Crystal, Symmetry, Case, Method, Result
ZrNb2Mn, "P4/mmm, No. 123", "+4.5% uniaxial strain along [110], other dimensions held", revTPSS, average DOS within approximately ±0.2 eV of the Fermi level 0.991 states/eV per atom; ⟨vF⟩ 3.479 10⁵ m/s
BaSrHgGe, "F-43m, No. 216", -, PET-OMAD-S (machine-learned potential), volume 30.8 Å³ per atom
LuScCu2O2Se2, "P4mm, No. 99", "-4.5% uniaxial strain along [110], other dimensions held", DFT (r2SCAN), strong-absorption edge at α = 10 × 10⁴ cm⁻¹ 2.555 eV; reflectance at 589 nm 28.55 %; optical constant n at 589 nm 3.293; extinction coefficient κ (λ = 589 nm) 0.087; optical constant n at 193 nm 2.722; extinction coefficient κ (λ = 193 nm) 1.893
TlGaSSe, "P63mc, No. 186", +3.6% uniaxial strain along [11-20], HSE06+D3, mean transverse strain ε_trans -0.908 %
CdHg2Zn2Te5, R3m, -, DFT (r2SCAN), average electron effective mass 0.04 m0
Co6BGe2, "P-62m, No. 189", -, DFT-PBEsol, theoretical energy gap 0.00 eV
RhCo7, "P-6m2, No. 187", -2.4% biaxial strain in the (11-20) plane, DFT-PBEsol, volume 10.6 Å³ per atom
SnGe4Se3Te2, "I4mm, No. 107", -1% biaxial strain in the (110) plane, MACE-MPA-0 (machine-learned potential), "strain energy 1.812 meV per atom; average in-plane normal stress (+ tensile, − compressive) -1.147 GPa"